First-principles data

With HSE06 on r2SCAN geometries, we obtain for an O atom (bonded to 3 In and 1 Ga; 3.30 Å from the defect) at interstitial H (charge -1; as a hydroxyl; nearest metals Ga at 2.4 Å, In at 2.4 Å, Zn at 2.4 Å, In at 2.7 Å and Ga at 3.4 Å) in amorphous InGaZnO4 (cooled at 3 K/ps) (remark: such values missed their lab check; a learned potential made the glass; metals trap two of the electrons, and in HSE06 such forms are almost never as stable as charge +1; includes a lasting rearrangement of the glass) a NQCC C_Q for ¹⁷O of 3.60 MHz.